We ran DFT (LDA) on Ga2Ir3Fe in P4/mmm ((110) plane strained biaxially by +2%) and found that its average DOS within approximately ±0.2 eV of the Fermi level is 0.534 states/eV per atom, its spin polarization around the Fermi energy is -47.47 % and its maximum spin magnetic moment on a single atom is 3.050 Bohr magnetons.